Crystal; Case; Theory; Remark; Minimum segregation energy over all sites, relative to a substitutional site in bulk HfO2 (negative if bound) [eV]
Si substituting for Hf at the (-111) twin boundary in monoclinic HfO2; charge 0, one solute atom per 1.32 nm²; GGA-PBEsol; not checked against measurements; -1.17